Simulation summary

LiCaY₃GeS₄ (space group Cm) by HSEsol -> theoretical minimum direct band gap 0.67 eV, theoretical band gap in the presence of spin-orbit coupling 0.54 eV, D_calc 3.92 g/cm³, decomposition energy ΔE_d (compound minus competing phases) 71 meV per atom
V₂WMo₂O₁₂ (space group P2₁/c) by DFT-HSE06 -> theoretical minimum direct band gap 2.57 eV, theoretical band gap in the presence of spin-orbit coupling 2.57 eV
Gd₆CrO₁₂ (space group R3̄) by DFT-HSE06 -> theoretical minimum direct band gap 1.76 eV
LiBaTeF (space group P4/nmm) by DFT-HSE06 -> theoretical minimum direct band gap 3.39 eV, theoretical band gap in the presence of spin-orbit coupling 3.10 eV
Ca2LaMg2Ge2O8(AsO4) (space group Ibca) by DFT-HSE06 -> theoretical minimum direct band gap 4.98 eV
BaWS₄ (space group Pnma) by DFT-HSE06 -> theoretical minimum direct band gap 2.47 eV
BaMgO2 (space group Cmcm) by DFT-HSE06 -> theoretical minimum direct band gap 4.81 eV
lithium niobite (LiNbO₂) (space group P6̄m2) by DFT-HSE06 -> theoretical minimum direct band gap 2.46 eV, theoretical band gap in the presence of spin-orbit coupling 2.40 eV
Cs₆As₂Se₇ (space group P2₁/m) by HSE06+D3 -> theoretical minimum direct band gap 2.07 eV, theoretical band gap in the presence of spin-orbit coupling 1.97 eV, D_calc 4.47 g/cm³, decomposition energy ΔE_d (compound minus competing phases) 11 meV per atom
Cs₇MgTe₅F₂₃ (space group P1̄) by DFT-HSE06 -> theoretical minimum direct band gap 2.81 eV
ZnCr(BO3)2 (space group R-3) by DFT-HSE06 -> theoretical minimum direct band gap 2.25 eV
silver(I) tricyanomethanide (AgC₄N₃) (space group Ima2) by DFT-HSE06 -> theoretical minimum direct band gap 4.72 eV